Computed values

With HISS, we obtain for a (110)-oriented PdNi$_{4}$Cu$_{4}$ surface (I4/mmm, tetragonal) (10.7-Å-thick slab) a net magnetization of 0.4 Bohr magnetons per atom.
Calculations on the (110) surface of Pt3Ni5 (P4/mmm) (7.5 Å film) with PBEsol yield a net magnetization of 0.5 Bohr magnetons per atom.
Calculations on a (110)-oriented L21 Zr$_{2}$TiAl surface (9.5-Å-thick slab) with PBEsol yield a net magnetization of 0.1 Bohr magnetons per atom.
With r2SCAN, we obtain for Ni$_{7}$Li$_{3}$Cu$_{2}$ (Pmm2, orthorhombic) a net magnetization of 0.3 Bohr magnetons per atom.
Calculations on Fe$_{5}$Al$_{4}$Si (P4/mmm, tetragonal) with r2SCAN (remark: doubtful: it relaxed to a cell whose proportions differ from the given one's by over 8%) yield a net magnetization of 0.6 Bohr magnetons per atom.
With SOGGA, we obtain for the (110) surface of Y2NiF8 (C2/m) (5.5 Å film) a net magnetization of 0.2 Bohr magnetons per atom.
With HSE06, we obtain for Rb$_{2}$CrCl$_{4}$ (I4/mmm, tetragonal) a net magnetization of 0.6 Bohr magnetons per atom.
Calculations on Fe5Co3Pt2 (P4/mmm) with PBEsol yield a net magnetization of 2.0 Bohr magnetons per atom.